First-principles data

crystal; symmetry; case; functional; remark; surface energy [J/m2]
vacancy-ordered double perovskite Cs2HfBr6(1 1 1) surface; -; 12.4-Å-thick slab; r2SCAN+rVV10+SOC; -; 0.15
hexagonal MoPt5(10-10) surface; P-62m; 4.1-Å-thick slab; hybrid DFT (HSE06); doubtful: it includes the strain energy of another functional's geometry; 2.32
tetragonal CoPtCu2(1 0 0) surface; I4/mmm; 7.3-Å-thick slab; DFT (r2SCAN); -; 1.76
hexagonal CaMgAl(10-10) surface; P-62m; 13.5-Å-thick slab; MACE-MPA-0 (machine-learned potential); -; 0.81
orthorhombic Zr2TiN(0 1 0) surface; Immm; 6.1-Å-thick slab; hybrid DFT (HSE06); doubtful: it includes the strain energy of another functional's geometry; 1.95
CrZrCN; R3m; (11-20) surface, 7.9 Å film; PET-OMat-S (machine-learned potential); not the ground state; 2.23
orthorhombic ordered AlP0.5As0.5(1 0 0) surface; Pca21; 10.2-Å-thick slab; SCAN; doubtful: it includes the strain energy of another functional's geometry; 0.72
tetragonal La4YGa5(1 0 1) surface; P4/mmm; 3.6-Å-thick slab; hybrid DFT (HSE06); doubtful: it includes the strain energy of another functional's geometry; 1.11